1. pyrochlore neodymium ruthenate: r²SCAN (remark: 4f levels left out) energy above the convex hull 3 meV atom⁻¹, density ρ 7.16 g/cm^3, non-4f contribution to the total magnetic moment 0.00 μB per formula unit
2. Ba5Ir2O9 (P321): r²SCAN closest Ir–O contact distance 1.99 Å, closest Ba–O contact distance 2.57 Å